First-principles data

| Formula | Space group | System | Method | Result |
|---|---|---|---|---|
| MoSe₂Te₂W | P3m1 | under uniaxial strain of -2.4% in the [11̄00] direction | HSE06 hybrid DFT | calculated band gap Eg 0.85 eV |
| K₂SnCl₆ (potassium chlorostannate) | Fm3̄m | under uniaxial strain of +1.2% in the [110] direction | PET-MAD-S 1.6 (machine-learned potential) | strain-induced change in total energy 0.281 meV/atom; axial stress under uniaxial loading (tensile positive) 0.261 GPa |